cubic SiV3, [110]–[001] shear strain: +2.25% | rSCAN | density of states N(E) averaged over approximately EF ± 0.2 eV 1.427 states/eV per atom
Cu3Sn in P6_3/mmc, No. 194, -2.4% (11-20) biaxial strain | DFT-PBEsol (remark: doubtful) | density of states N(E) averaged over approximately EF ± 0.2 eV 0.275 states/eV per atom
NiRhScSn in F-43m, No. 216 | DFT-r2SCAN | density of states N(E) averaged over approximately EF ± 0.2 eV 0.665 states/eV per atom | average band velocity magnitude at EF 4.482 10⁵ m/s
PtRh4Ti5 in P4/mmm, No. 123 | optB88-vdW | density of states N(E) averaged over approximately EF ± 0.2 eV 1.202 states/eV per atom
Co2NiPd3 in P3m1, No. 156, with the lattice vectors of Co2NiCu3 | TPSS | density of states N(E) averaged over approximately EF ± 0.2 eV 0.928 states/eV per atom | spin polarisation near the Fermi level -63.31 % | maximum spin magnetic moment on a single atom 1.897 Bohr magnetons
corundum-type O3V2, at 9 GPa | DFT-PBEsol | density of states N(E) averaged over approximately EF ± 0.2 eV 0.332 states/eV per atom | spin polarisation near the Fermi level 11.90 % | maximum spin magnetic moment on a single atom 0.991 Bohr magnetons; vs experiment: O3V2 (R-3c) at ambient pressure: ordered moment 1.2 μB (for V)
Ag2Si2U in P4/nmm, No. 129 | DFT-PBEsol | density of states N(E) averaged over approximately EF ± 0.2 eV 1.665 states/eV per atom | spin polarisation near the Fermi level 74.78 % | maximum spin magnetic moment on a single atom 2.285 Bohr magnetons
Hf4InC2Sb in P-6m2, at 7.5 GPa | DFT-r2SCAN (remark: doubtful: the average over energy may be far from the value at the Fermi level itself, and can even change the other way) | density of states N(E) averaged over approximately EF ± 0.2 eV 0.312 states/eV per atom
ordered TaGa0.75Al0.25 in Pmm2, No. 25, uniaxial [001] strain of +1.5% | DFT-PBEsol | density of states N(E) averaged over approximately EF ± 0.2 eV 0.242 states/eV per atom | energy relative to the unstrained structure 2.464 meV atom⁻¹ | σ (uniaxial, tension positive) 3.154 GPa
3R-CNb2S2 | rev-vdW-DF2 | density of states N(E) averaged over approximately EF ± 0.2 eV 0.316 states/eV per atom
AlCo4Mn3 in Cmmm, No. 65, +2.25% (001) biaxial strain, out-of-plane dimension fixed | DFT-r2SCAN | density of states N(E) averaged over approximately EF ± 0.2 eV 0.654 states/eV per atom | spin polarisation near the Fermi level 61.18 % | maximum spin magnetic moment on a single atom 3.064 Bohr magnetons
AlFe4Si3 in P4/mmm, No. 123, -0.8% (100) biaxial strain | DFT-r2SCAN | density of states N(E) averaged over approximately EF ± 0.2 eV 0.332 states/eV per atom | energy relative to the unstrained structure 2.371 meV atom⁻¹ | average in-plane stress (σxx + σyy)/2 (tensile > 0) -4.495 GPa
Ti2Cu3 in I4/mmm | DFT-r2SCAN | density of states N(E) averaged over approximately EF ± 0.2 eV 0.538 states/eV per atom | spin polarisation near the Fermi level -18.07 % | maximum spin magnetic moment on a single atom 0.484 Bohr magnetons
Cu3In2Sb in P4/mmm, No. 123 | DFT-r2SCAN | density of states N(E) averaged over approximately EF ± 0.2 eV 0.343 states/eV per atom
Pt2ReSSe5 in P3m1, No. 156 | DFT-PBEsol | density of states N(E) averaged over approximately EF ± 0.2 eV 0.422 states/eV per atom | spin polarisation near the Fermi level 57.19 % | maximum spin magnetic moment on a single atom 1.081 Bohr magnetons
IrPtPd4Au2 in I4/mmm | DFT-HSE06 (remark: doubtful: the average over energy may be far from the value at the Fermi level itself, and can even change the other way) | density of states N(E) averaged over approximately EF ± 0.2 eV 0.560 states/eV per atom
Al2CuNi in Imm2, No. 44 | MS-B86bl | density of states N(E) averaged over approximately EF ± 0.2 eV 0.388 states/eV per atom | average band velocity magnitude at EF 6.592 10⁵ m/s
Pb3SeTe2 in Cmmm, No. 65 | DFT-HSE06 | density of states N(E) averaged over approximately EF ± 0.2 eV 0.261 states/eV per atom
BiF6V in R-3, No. 148 | WC (remark: doubtful: it relaxed to a cell whose proportions differ from the given one's by over 8%) | density of states N(E) averaged over approximately EF ± 0.2 eV 0.881 states/eV per atom | spin polarisation near the Fermi level 100 % | maximum spin magnetic moment on a single atom 1.807 Bohr magnetons
BaBiCu2Sb in Pmmn, No. 59 | DFT-PBEsol (remark: doubtful) | density of states N(E) averaged over approximately EF ± 0.2 eV 0.352 states/eV per atom
BiS3Sb3Te3 in Imm2, No. 44 | TM | density of states N(E) averaged over approximately EF ± 0.2 eV 0.558 states/eV per atom
Co3FeSc2 in R-3m, No. 166, +1.6% (0001) biaxial strain, out-of-plane dimension fixed | DFT-r2SCAN | density of states N(E) averaged over approximately EF ± 0.2 eV 0.692 states/eV per atom | spin polarisation near the Fermi level -48.94 % | maximum spin magnetic moment on a single atom 2.678 Bohr magnetons
AgAuNiSn2 in P3m1, No. 156, with the lattice vectors of PdAuAgSn2 | DFT-HSE06 | density of states N(E) averaged over approximately EF ± 0.2 eV 0.267 states/eV per atom
CoCu3 in I4/mmm, No. 139 | DFT (LDA) | density of states N(E) averaged over approximately EF ± 0.2 eV 1.171 states/eV per atom | average band velocity magnitude at EF 1.899 10⁵ m/s | spin polarisation near the Fermi level -71.97 % | Hill-averaged shear modulus GH 75.04 GPa | isotropic Young's modulus in the Voigt–Reuss–Hill (VRH) scheme 200.4 GPa | single-crystal elastic constant C11 259.3 GPa